Ti-doped Σ5 (310)[001] symmetric tilt grain boundary in bcc W, substituting for W, 3.15 solute atoms per nm² by r2SCAN (remark: the solute's site lies off the boundary plane) => shortest Ti-W distance 2.56 Å, Bader charge of the Ti solute 1.21 e, expansion normal to the boundary, relative to the clean one -0.02 Å
Ta(CH3O)4(NH)* → Ta(CH3O)3(NH)* + CH3O* on the N-terminated ε-TaN(10-11) surface by harmonic transition-state theory on rev-vdW-DF2 (remark: this method missed its lab check on barriers; the barrier may be too low, as DFT didn't follow the whole path) => log10 of the forward rate constant in s⁻¹ (200 °C) 12.3, log10 of the forward rate constant in s⁻¹ (300 °C) 12.5, log10 of the forward rate constant in s⁻¹ (400 °C) 12.6, log10 of the backward rate constant in s⁻¹ (300 °C, per site at unit coverages) 1.5
amorphous oxide with a metal composition of In:Ga:Zn = 2:3:1, O atom (bonded to 1 In and 2 Ga; 3.85 Å from the defect) at an O vacancy (charge 0; the missing O was bonded to 2 In, 1 Ga and 1 Zn; nearest metals In at 1.9 Å, Ga at 2.2 Å, Zn at 2.4 Å, In at 2.8 Å and Ga at 3.5 Å) by r2SCAN (remark: such values missed their lab check; a learned potential made the glass) => quadrupole coupling C_Q of ¹⁷O 5.38 MHz, field-gradient asymmetry η 0.40
4H-SiC (P63mc) with Se on 6.25% of the C sites (3.0×10²¹ cm⁻³), periodic array of neutral dopants, site beside 4 Si (hexagonal), at the undoped r2SCAN lattice, site symmetry 3m, no spin-orbit coupling by LAK on r2SCAN geometries (remark: not checked against measurements; the structure may be peculiar to so small a cell; another form is close in energy, and other methods may prefer it; the conduction band edge is ill-defined) => shift on doping of the lowest level into which the conduction band edge splits -2.885 eV, spectral weight of the lowest level into which the conduction band edge splits 11 %, shift on doping of the second-lowest level into which the conduction band edge splits -0.400 eV, spectral weight of the second-lowest level into which the conduction band edge splits 16 %, shift on doping of the third-lowest level into which the conduction band edge splits -0.105 eV, spectral weight of the third-lowest level into which the conduction band edge splits 39 %
gallium zinc oxide (amorphous, 2 Ga per 1 Zn), O atom (bonded to 1 Ga and 2 Zn at 1.82 to 1.94 Å), defect-free, quenched sample 3 by LAK on r2SCAN geometries (remark: such values missed their lab check; a learned potential made the glass) => quadrupole coupling C_Q of ¹⁷O 3.82 MHz
adsorbed cyclo[C(CHCH3)CHCHCHCH] on the Al-terminated NiAl(100) surface by r2SCAN+rVV10//rev-vdW-DF2 (remark: the same calculation in rev-vdW-DF2 missed its lab check on binding energies) => harmonic free energy of adsorption at 10 Pa (200 °C) -2.24 eV, harmonic free energy of adsorption at 10 Pa (300 °C) -1.95 eV, harmonic free energy of adsorption at 10 Pa (400 °C) -1.65 eV
Sb substituting for one Si atom at a depth of 3.3 Å in Ni/Si-terminated NiSi(010), axes b < a < c by r2SCAN+rVV10 on rescaled rev-vdW-DF2 geometries (remark: the same calculation in rev-vdW-DF2 missed its lab check on pure metals) => substitution energy (Sb taken from gaseous SbH3 minus 3/2 H2, Si returned to solid Si) 0.16 eV, segregation energy (from the like site 5.0 Å deep, negative if this site is favored) -0.09 eV
initially bare Cu(100), then modified (added Cl: 7.9 per nm²), recoil ejection of Cl from the surface, kick along the outward normal to the Cl atom, which has 4 Cl-Cu bonds to the surface and is outermost, 1.01 nm² cell at 0 K, one trajectory after a recoil of 3.582 eV by r2SCAN molecular dynamics => force pulling the Cl back (at 13.54 fs) 1.64 eV/Å, force pulling the Cl back (at 25.32 fs) 1.55 eV/Å, force pulling the Cl back (at 42.02 fs) 1.17 eV/Å, force pulling the Cl back (at 62.39 fs) 0.75 eV/Å, force pulling the Cl back (at 82.54 fs) 0.40 eV/Å, force pulling the Cl back (at 109.22 fs) 0.28 eV/Å
In_Hf point defect close to the interface of amorphous HfO2 on amorphous InGaZn4O7, 2.0 Å into the amorphous HfO2 from interface 2, at a site bonded to 8 O by HSE06 (remark: one site in one model; the glass itself may hold the carrier; includes a wider rearrangement of the stack; involves a charge at which the stack's own anions bond to each other; not converged with the cell's size; this method missed its lab check) => transition level above valence band of amorphous InGaZn4O7 (+1/0) 0.95 eV, transition level below conduction band of amorphous InGaZn4O7 (+1/0) 1.52 eV, transition level above valence band of amorphous HfO2 (+1/0) 0.91 eV, transition level below conduction band of amorphous HfO2 (+1/0) 4.64 eV
bare Al(111), ordered monolayer of the thiol C18H38S (R-SH → RS* + ½ H2, R = octadecyl), 4.15 molecules per nm², 2 per cell by rev-vdW-DF2 (remark: not checked against measurements) => work function of the uncoated surface 4.25 eV
reduced-density amorphous InGaZnO4 (ρ = 5.53 g cm⁻³), O atom (bonded to 2 In, 1 Ga and 1 Zn; 2.79 Å from the defect) at two interstitial H from a split H2 (charge 0; as one H on metal and a hydroxyl; the metals nearest to either H are Zn at 1.6 Å, Ga at 2.4 Å, Zn at 2.5 Å, Ga at 2.6 Å and Zn at 2.7 Å) by LAK on r2SCAN geometries (remark: such values missed their lab check; a learned potential made the glass) => quadrupole coupling C_Q of ¹⁷O 1.82 MHz
slab of Ge(111) whose top-layer atoms are each capped with one H, etch step (*Ge)3GeH + Br2(g) → (*Ge)2GeHBr + *GeBr (Br2 breaking the Ge-Ge back bond), 1.25 nm² cell by rev-vdW-DF2//r2SCAN+rVV10 (remark: not checked against measurements; a ligand bridges two atoms, which the equation doesn't show; other bonds change too) => reaction energy (from the separated reactants to the product) -0.36 eV
gallium zinc oxide (amorphous, 5 Ga per 1 Zn), Zn atom (bonded to 4 O and 1 H; to 5 O without the defect; 1.93 Å from the defect) at an O vacancy with one H 3.9 Å away (charge -1; as H on metal; the missing O was bonded to 2 Ga and 2 Zn; the metals nearest to the vacant site are Ga at 1.4 Å, Ga at 1.7 Å, Ga at 2.1 Å, Ga at 3.0 Å and Ga at 3.6 Å) by HSE06 on r2SCAN geometries (remark: such values missed their lab check; a learned potential made the glass; metals trap two of the electrons) => quadrupole coupling C_Q of ⁶⁷Zn -12.4 MHz
fluorinated β-Ga2O3(010) with 11.6×10¹⁴ F/cm², ligand transfer F* + CCl4 → Cl* + CFCl3, which hands Cl to a top Ga atom (originally bonded to 3 F and 2 O), 1.37 nm² cell by RPBE//r2SCAN+rVV10 (remark: not checked against measurements; the ligand ends on another atom; the surface is metastable, as it has a lower form) => reaction energy (from the most strongly bound state found to the separated products) -0.53 eV
vapor-phase oxidative addition (OA) step Pt(CH3)2 + H2S → PtH(CH3)2(SH) by PBE0-D3(BJ)//ωB97X-D3(BJ) (remark: the same calculation in ωB97M-V missed its lab check on transition metals' reaction enthalpies; a species has a lower, rearranged form; the path may end in a higher isomer of the product) => reaction enthalpy at 298 K -69.7 kJ/mol
reaction Ru(cymene)(chd)* → Ru(cyclo[CH2CHCHCHCHCH])(cymene)* + H* on Ru(10-15) precovered with 0.6 cymene per nm², 1.69 nm² cell, chd: 1,3-cyclohexadiene, cymene: p-cymene by RPBE//rev-vdW-DF2 (remark: the barrier may be far too high, as the path may not begin at the reactant's lowest pose; the layer rearranges into a higher form than its reference, and a lower one may exist; the search may have missed a lower arrangement of the layer) => energy of the transition state relative to the gas-phase reactant -0.16 eV, energy of the transition state less that on the clean surface, both relative to the gas 1.69 eV
wurtzite AlN, vacancy on the nitrogen sublattice paired with yttrium substituting for aluminum, charge -2, spin 1/2, about Cs symmetry, nucleus: Y with 4 N at 2.22 to 2.90 Å, part of the defect and with the most spin by PBEsol on HSE06 geometries (remark: hardly checked against measurements for such a metal; the orbital term is left out, and may be large; the isotropic part lacks core polarization) => isotropic ⁸⁹Y hyperfine coupling a -12.4 MHz, axial ⁸⁹Y hyperfine coupling b (A∥ = a + 2b) -12.3 MHz
HfF4(100) with one added HfF4 unit, reaction Hf* + 4 F* + 2 HNMe2(g) → HfF2(NMe2)2(g) + 2 HF(g) at the added Hf atom (originally bonded to 6 F), 1.52 nm² cell by r2SCAN+rVV10 (remark: this method missed its lab check on which materials etch) => overall reaction energy per atom removed 4.37 eV
Ar solute atom in the [001]-tilt Σ5 (210) symmetric grain boundary of bcc Mo, substituting on the most compressed Mo site, one solute atom per 0.89 nm² by r2SCAN (remark: this method missed its lab check) => segregation energy from a substitutional site in bulk Mo (negative if bound) -0.99 eV
alpha-Al2O3 (R-3c), Pt on Al's site, net spin 2 μB at charge -1 and 1 μB at charge -2 by HISS (remark: one charge is never the lowest (negative U); such values missed their lab check) => relaxation energy (charge -1, from the geometry of charge -2) 2.34 eV, Huang Rhys factor (charge -1, from the geometry of charge -2) 96, effective phonon energy (charge -1, along the -1/-2 configuration coordinate) 21 meV, relaxation energy (charge -2, from the geometry of charge -1) 1.84 eV, Huang Rhys factor (charge -2, from the geometry of charge -1) 99, effective phonon energy (charge -2, along the -1/-2 configuration coordinate) 15 meV
cubic Rh (Fm-3m, cubic), foreign Co atom on the (111) crystal face, unreconstructed, with the B step (close-packed, with a triangular microfacet), on the vicinal (332) surface with terraces 12.3 Å wide, one Co per 8.0 Å of step, with Co as an adatom on the terrace, in an hcp hollow by PBEsol => magnetic moment of Co 2.0 μB
gallium zinc oxide (amorphous, 1 Ga per 2 Zn), Zn atom (bonded to 4 O; 3.18 Å from the defect) at interstitial H (charge -1; as H on metal; nearest metals Zn at 1.6 Å, Ga at 2.9 Å, Zn at 3.0 Å, Zn at 3.2 Å and Ga at 3.4 Å) by LAK on r2SCAN geometries (remark: such values missed their lab check; a learned potential made the glass; usually not the lowest form at this charge) => quadrupole coupling C_Q of ⁶⁷Zn 15.3 MHz
reaction HI* → H* + I* on Al/Cu-terminated θ-CuAl2(101) by harmonic transition-state theory on rev-vdW-DF2 (remark: this method missed its lab check on barriers; the saddle is mainly another motion than the bond's breaking) => log10 of the forward rate constant in s⁻¹ (200 °C) 12.2, log10 of the forward rate constant in s⁻¹ (300 °C) 12.3, log10 of the forward rate constant in s⁻¹ (400 °C) 12.4, log10 of the backward rate constant in s⁻¹ (300 °C, per site at unit coverages) -1.3, log10 of the reaction probability per collision from the gas (300 °C) -0.2
indium zinc oxide (amorphous, 2 In per 1 Zn), O atom (neighbours In at 2.04 Å (which has 5 O), In at 2.10 Å (5 O), In at 2.10 Å (5 O); 3.03 Å from the defect) at an O vacancy (charge +2; the missing O was bonded to 4 In and 1 Zn; nearest metals Zn at 2.3 Å, In at 2.4 Å, In at 2.4 Å, In at 2.5 Å and In at 2.8 Å), 1 eV broadening, energy scale calibrated to ZnO's measured peak by r2SCAN with a full core hole (remark: not checked against measurements; a learned potential made the glass; includes a lasting rearrangement of the glass) => peak cross-section of the O K-edge absorption (1st of 4 peaks) 0.97 Mb, peak cross-section of the O K-edge absorption (2nd of 4 peaks) 0.64 Mb, peak cross-section of the O K-edge absorption (3rd of 4 peaks) 0.74 Mb, peak cross-section of the O K-edge absorption (4th of 4 peaks) 0.32 Mb
clean Ta(110), C atom (in CH3Al; bonded to 3 H and Al) of the adsorbed product of the step AlMe2* → AlMe* + Me* (earlier: AlMe3 monomer dissociates at its bond to Me), coverage 0.81 per nm² by PBEsol ΔSCF on r2SCAN+rVV10 geometries (remark: its lab check passed, but had no case like this; the product may have lower forms; a charge-transfer final state, so the main line may lie higher) => core-level C 1s binding energy (from the Fermi level, calibrated to one measured line) 283.57 eV
ZB GaAs, antisite gallium on the arsenic sublattice paired with antisite arsenic on the gallium sublattice, charge +1, spin 1/2, about Cs symmetry, nucleus: Ga with 1 Ga at 2.39 Å and 3 As at 2.45 to 2.47 Å, 2.39 Å from the atom with the most spin by HSE06 (remark: probably depends on the cell's size; sensitive to the k-mesh; rough, as it's sensitive to the k-mesh; the isotropic part lacks core polarization) => principal ⁶⁹Ga hyperfine value (smallest in size) -55.4 MHz, principal ⁶⁹Ga hyperfine value (middle in size) -56.0 MHz, principal ⁶⁹Ga hyperfine value (largest in size) -58.0 MHz
hydroxylated monoclinic HfO2(-111) (2.3 terminal and 2.3 bridging OH per nm²) with OH replaced by F at 3.1 per nm², recoil ejection of HfF from the surface, kick along the outward normal to the group HfF as a whole with ligands that it shared with its neighbours, which has 6 Hf-O and 1 F-Hf bonds to the surface and whose Hf lies 2.66 Å below the highest atom, 1.31 nm² cell at 0 K, one trajectory after a recoil of 22.49 eV by r2SCAN molecular dynamics (remark: may be off, as the trajectory didn't conserve energy well) => gain in potential energy (at 100.3 fs) 11.61 eV, gain in potential energy (at 121.3 fs) 12.31 eV, gain in potential energy (at 145.3 fs) 13.50 eV, gain in potential energy (at 173.8 fs) 15.02 eV, gain in potential energy (at 200.8 fs) 15.67 eV, gain in potential energy (at 229.3 fs) 15.65 eV
otherwise hydrogen-terminated Si(111) surface, band of the Si-H stretch of SiH bonded to three Si (one mode per cell) beside the reacting site before the step SiH2Cl2(g) → SiH2Cl* + Cl* (at two neighbouring top atoms (bare Si and bare Si)), 1.2 nm² cell by PBEsol (remark: not checked against measurements) => infrared intensity (per cell, field normal to the surface) 10 km/mol
(001)-oriented rock-salt MgO/ZnO superlattice, 3 and 1 cation planes in turn, stress-free, space group P4/mmm, pseudocubic axes a ≤ b, single domain at 0 K and fixed strain by r2SCAN+rVV10 with its own Born charges and ε∞ (remark: not checked against measurements; r2SCAN+rVV10 misses the rise in permittivity seen in real (Be,Mg)O films) => static permittivity along a 11.7, static permittivity along b 11.7, static permittivity along c 11.4
amorphous oxide with a metal composition of In:Ga:Zn = 1:2:1, O atom (neighbours Ga at 1.84 Å (which has 4 O), Ga at 1.85 Å (4 O), Ga at 2.03 Å (5 O); 2.85 Å from the defect) at interstitial H (charge -1; as H on metal; nearest metals Ga at 1.5 Å, Ga at 2.6 Å, Ga at 2.8 Å, Ga at 3.4 Å and Zn at 3.4 Å) by r2SCAN (remark: not checked against measurements; a learned potential made the glass; usually not the lowest form at this charge; includes a lasting rearrangement of the glass; without the cell's charged background, about 0.2 eV higher per unit of positive charge; with the core hole its sign may differ) => initial-state O 1s binding-energy shift (relative to its element's mean in the defect-free film) 0.50 eV, initial-state O 1s binding-energy shift (relative to the same atom without the defect) 0.55 eV
ZrN (Fm-3m), under a constant hydrostatic pressure of 8 GPa, in tension along [111], other stresses relaxed, stress and strain counted from the hydrostatic state by r2SCAN => transverse strain (along [1-10], at 15% tensile strain) -3.5 %, transverse strain (along [1-10], at 17.5% tensile strain) -3.8 %, transverse strain (along [1-10], at 20% tensile strain) -4.1 %
amorphous oxide with a metal composition of In:Ga:Zn = 1:3:6, O atom (of a hydroxyl; neighbours Zn at 2.01 Å (which has 4 O), Zn at 2.01 Å (4 O), Ga at 2.03 Å (5 O); H at 0.997 Å; 1.0 Å from the defect) at interstitial H (charge +1; as a hydroxyl; nearest metals Zn at 2.3 Å, Zn at 2.4 Å, Ga at 2.5 Å, Zn at 2.6 Å and Ga at 2.7 Å), 1 eV broadening, energy scale calibrated to ZnO's measured peak by r2SCAN with half a core hole (remark: not checked against measurements; a learned potential made the glass) => peak cross-section of the O K-edge absorption (1st of 2 peaks) 0.72 Mb, peak cross-section of the O K-edge absorption (2nd of 2 peaks) 1.83 Mb